Simulation summary

Crystal	Case	Theory	Remark	Result
unsupported 8-cation-layer (010) slab cleaved from ferroelectric o-HfO2 (Pca21)	polar axis c, with 2 H2O taken up on each face per 26 Å² cell	PBEsol on r2SCAN+rVV10 geometries	not checked against measurements	energy relative to the bulk monoclinic (P21/c) phase and free H2O at 0 K 19.1 meV per cation; energy of the crystal that it was cut from relative to the bulk monoclinic (P21/c) phase 60.0 meV per cation
Ge-H bond cleavage in Ge(SiH3)F2-H (SiGe cluster model) by aqueous HF2⁻	3 further explicit waters, etchant at 1 mol/L, associative path	r2SCAN-D4/SMD//B3LYP-D4	this method missed its lab check; in ωB97M-V/SMD it lies below a neighboring minimum, so is no barrier from that side	Gibbs energy of the second transition state relative to the separated reactants (Ge-F forms and 2 H transfers, 25 °C) 40.1 kJ/mol